Simulation summary

TlSbO3 [R-3] was studied in rev-vdW-DF2, where its magnetic moment per atom equals 0.00 μ_B/atom.